- NO3⁻ binding to [Mo(H2O)6]³⁺ in water (giving [Mo(NO3)(H2O)5]²⁺ + H2O), ligand, in any protonation state: nitrate: ωB97M-V/C-PCM//B3LYP-D4 with no outer waters (remark: the same calculation in ωB97M-V/SMD missed its lab check) log K for binding at 25 °C 8.2
- the aqueous equilibrium [Ru(H2O)6]²⁺ + C2H3N3 ⇌ [Ru(C2H3N3)(H2O)5]²⁺ + H2O, ligand, in any protonation state: 1,2,4-triazole: PBE0-D3(BJ)/SMD//B3LYP-D4 with no outer waters (remark: the same calculation in ωB97M-V/SMD missed its lab check; the method's mean absolute error on like measurements is 8.8 log units) log K for binding at 25 °C 9.7
- Cd(NO3)(H2O)5+ + NO3- = Cd(NO3)2(H2O)4 + H2O (aqueous), ligand, in any protonation state: nitrate: r2SCAN-D4/SMD//B3LYP-D4 with no outer waters (remark: the same calculation in ωB97M-V/SMD missed its lab check; the method's mean absolute error on like measurements is 8.8 log units) log K for binding at 25 °C 1.4
- [ScF3(H2O)3] + F⁻ = [ScF4(H2O)2]⁻ + H2O in water: r2SCAN-D4/SMD//B3LYP-D4 with 12 explicit outer waters (remark: the same calculation in ωB97M-V/SMD missed its lab check; the method's mean absolute error on like measurements is 1.9 log units) log K for binding at 25 °C 4.3
- stepwise complex formation [ZrCl5(H2O)]⁻ + Cl⁻ ⇌ [ZrCl6]²⁻ + H2O in water: PBE0-D3(BJ)/SMD//B3LYP-D4 with 12 explicit outer waters (remark: the same calculation in ωB97M-V/SMD missed its lab check; the method's mean absolute error on like measurements is 2.2 log units) log K for binding at 25 °C -6.4
- displacement of one H2O from [Zn(H2O)6]²⁺(aq) by HPO4²⁻(aq) to form [Zn(HPO4)(H2O)5](aq), ligand, in any protonation state: phosphate: r2SCAN-D4/SMD//B3LYP-D4 with no outer waters (remark: the same calculation in ωB97M-V/SMD missed its lab check; the method's mean absolute error on like measurements is 8.8 log units) log K for binding at 25 °C 14.1
- ligand exchange reaction [Zn(H2O)6]²⁺ + NH3 → [Zn(NH3)(H2O)5]²⁺ + H2O in water: PBE0-D3(BJ)/SMD//B3LYP-D4 with 12 explicit outer waters (remark: the same calculation in ωB97M-V/SMD missed its lab check; the method's mean absolute error on like measurements is 2.2 log units) log K for binding at 25 °C 5.4
- [Co(H2O)6]²⁺ + C4H4NO2⁻ = [Co(C4H4NO2)(H2O)5]⁺ + H2O (aqueous), ligand, in any protonation state: succinimidate: PBE0-D3(BJ)/SMD//B3LYP-D4 with 12 explicit outer waters (remark: the same calculation in ωB97M-V/SMD missed its lab check; the method's mean absolute error on like measurements is 2.2 log units; a structure keeps a stray imaginary mode) log K for binding at 25 °C 9.1
- [Zn(H2O)6]²⁺ + C6H4N3⁻ = [Zn(C6H4N3)(H2O)5]⁺ + H2O (aqueous), ligand, in any protonation state: benzotriazole: ωB97M-V/C-PCM//B3LYP-D4 with no outer waters (remark: the same calculation in ωB97M-V/SMD missed its lab check) log K for binding at 25 °C 8.7
- C2H3O2⁻ binding to [Co(H2O)6]³⁺ in water (giving [Co(C2H3O2)(H2O)5]²⁺ + H2O), ligand, in any protonation state: acetate: ωB97M-V/SMD//B3LYP-D4 with 12 explicit outer waters (remark: this method missed its lab check; the method's mean absolute error on like measurements is 1.8 log units) log K for binding at 25 °C 5.0, standard Gibbs energy of reaction (ΔrG°) at 25 °C -28.4 kJ mol⁻¹
- aqueous-phase ligand substitution [Cu(H2O)6]²⁺ + C2H4NO2⁻ → [Cu(C2H4NO2)(H2O)4]⁺ + 2 H2O, ligand, in any protonation state: glycinate: ωB97M-V/SMD//B3LYP-D4 with 12 explicit outer waters (remark: this method missed its lab check; the method's mean absolute error on like measurements is 1.8 log units) log K for binding at 25 °C 11.1, standard Gibbs energy of reaction (ΔrG°) at 25 °C -63.5 kJ mol⁻¹
- aqueous Cl⁻ association ([TeCl4(H2O)2] + Cl⁻ = [TeCl5]⁻ + 2 H2O): PBE0-D3(BJ)/SMD//B3LYP-D4 with 12 explicit outer waters (remark: the same calculation in ωB97M-V/SMD missed its lab check; the method's mean absolute error on like measurements is 2.2 log units) log K for binding at 25 °C 0.1